Calculated properties

Crystal & Space group & Functional & Result & experiment \\
\hline
Zr8Co2N & C2/m & r2SCAN & density ρ 6.89 g/cc; decomposition energy ΔE$_d$ (compound minus competing phases) 30 meV atom⁻¹; cohesive energy of the solid 5.90 eV/atom; DOS at the Fermi level 0.99 per eV per atom & - \\
orthorhombic Y$_3$Pd & Pnma & r2SCAN & density ρ 5.48 g/cc; decomposition energy ΔE$_d$ (compound minus competing phases) -12 meV atom⁻¹; cohesive energy of the solid 4.60 eV/atom; DOS at the Fermi level 0.92 per eV per atom & - \\
SrYSi4N7 & P63mc & r2SCAN+rVV10 & density ρ 4.20 g/cc; decomposition energy ΔE$_d$ (compound minus competing phases) -7 meV atom⁻¹; cohesive energy of the solid 6.09 eV/atom & - \\
tetragonal Fe$_8$Si & I4/mmm & r2SCAN & density ρ 7.47 g/cc; decomposition energy ΔE$_d$ (compound minus competing phases) 80 meV atom⁻¹; cohesive energy of the solid 4.70 eV/atom; DOS at the Fermi level 0.58 per eV per atom & - \\
SbTeBr & P3m1 & r2SCAN+rVV10 & density ρ 5.48 g/cc; decomposition energy ΔE$_d$ (compound minus competing phases) -24 meV atom⁻¹; cohesive energy of the solid 2.63 eV/atom & - \\
Ti3Tc2Sn & P-3m1 & r2SCAN & density ρ 7.93 g/cc; decomposition energy ΔE$_d$ (compound minus competing phases) -18 meV atom⁻¹; cohesive energy of the solid 5.50 eV/atom; DOS at the Fermi level 0.19 per eV per atom & - \\
tetragonal Ca$_2$As & I4/mmm & r2SCAN & density ρ 3.14 g/cc; decomposition energy ΔE$_d$ (compound minus competing phases) 46 meV atom⁻¹; cohesive energy of the solid 3.47 eV/atom; DOS at the Fermi level 0.17 per eV per atom & - \\
Sc2Mn3Fe & Cmcm & r2SCAN & density ρ 5.38 g/cc; decomposition energy ΔE$_d$ (compound minus competing phases) 70 meV atom⁻¹; cohesive energy of the solid 3.81 eV/atom; DOS at the Fermi level 0.53 per eV per atom & - \\
hexagonal MnAl$_3$ & P-6m2 & r2SCAN & density ρ 3.77 g/cc; decomposition energy ΔE$_d$ (compound minus competing phases) 66 meV atom⁻¹; cohesive energy of the solid 3.66 eV/atom; DOS at the Fermi level 0.33 per eV per atom & MnAl3 (phase not stated): density = 3.896 g/cm³ (X-ray) \\
orthorhombic Mn$_6$CoRu & Cmmm & r2SCAN & density ρ 7.55 g/cc; decomposition energy ΔE$_d$ (compound minus competing phases) 23 meV atom⁻¹; cohesive energy of the solid 3.94 eV/atom; DOS at the Fermi level 0.35 per eV per atom & - \\
orthorhombic CaIrSi$_2$ & Cmcm & r2SCAN & density ρ 6.56 g/cc; decomposition energy ΔE$_d$ (compound minus competing phases) 19 meV atom⁻¹; cohesive energy of the solid 5.43 eV/atom; DOS at the Fermi level 0.39 per eV per atom & - \\
Li2Mn3F8 & P-1 & r2SCAN+U & density ρ 3.62 g/cc; decomposition energy ΔE$_d$ (compound minus competing phases) 22 meV atom⁻¹ & - \\
tetragonal thallium indium diselenide & - & r2SCAN+rVV10 & density ρ 7.11 g/cc; decomposition energy ΔE$_d$ (compound minus competing phases) -41 meV atom⁻¹; cohesive energy of the solid 3.27 eV/atom & density = 7.18 g/cm³ (tetragonal, single crystal, 293 K) \\
chalcopyrite cadmium silicon arsenide & - & r2SCAN & density ρ 5.03 g/cc; decomposition energy ΔE$_d$ (compound minus competing phases) -48 meV atom⁻¹; cohesive energy of the solid 3.07 eV/atom & density = 5.12 g/cm³ (chalcopyrite, 298 K, X-ray) \\
rhombohedral Cu$_3$VTe$_3$Se & R3m & r2SCAN & density ρ 5.90 g/cc; decomposition energy ΔE$_d$ (compound minus competing phases) 2 meV atom⁻¹; cohesive energy of the solid 3.58 eV/atom & - \\
monoclinic MgSiAsP & Cc & r2SCAN & density ρ 2.98 g/cc; cohesive energy of the solid 3.63 eV/atom & - \\
orthorhombic SrZn$_2$O$_3$ & Cmc2$_1$ & r2SCAN & density ρ 5.21 g/cc; decomposition energy ΔE$_d$ (compound minus competing phases) 23 meV atom⁻¹; cohesive energy of the solid 4.28 eV/atom & - \\
cubic KLiBaZnF$_6$ & F-43m & r2SCAN & density ρ 4.62 g/cc; decomposition energy ΔE$_d$ (compound minus competing phases) -1 meV atom⁻¹; cohesive energy of the solid 4.44 eV/atom & - \\
Al2TeSe2 & Cc & r2SCAN & density ρ 4.09 g/cc; decomposition energy ΔE$_d$ (compound minus competing phases) 54 meV atom⁻¹; cohesive energy of the solid 3.73 eV/atom & - \\
cubic PtIn$_2$ & Fm-3m & r2SCAN & density ρ 10.74 g/cc; decomposition energy ΔE$_d$ (compound minus competing phases) -50 meV atom⁻¹; cohesive energy of the solid 4.10 eV/atom; DOS at the Fermi level 0.37 per eV per atom & density = 10.94 g/cm³ (damiaoite) \\
C2ONCl & P-1 & rev-vdW-DF2 & density ρ 1.68 g/cc; decomposition energy ΔE$_d$ (compound minus competing phases) 409 meV atom⁻¹ & - \\
tetragonal GaMoO$_4$ & I4$_1$md & r2SCAN+U & density ρ 5.99 g/cc; decomposition energy ΔE$_d$ (compound minus competing phases) 20 meV atom⁻¹ & - \\
hexagonal Tm$_3$Zr & P6$_3$/mmc & r2SCAN & density ρ 8.82 g/cc; decomposition energy ΔE$_d$ (compound minus competing phases) 61 meV atom⁻¹; DOS at the Fermi level 1.06 per eV per atom & - \\
rutile ruthenium dioxide & - & r2SCAN & density ρ 7.03 g/cc; cohesive energy of the solid 5.19 eV/atom; DOS at the Fermi level 0.38 per eV per atom & density = 7 g/cm³, cohesive energy = 5.02 eV per atom (heats of formation) \\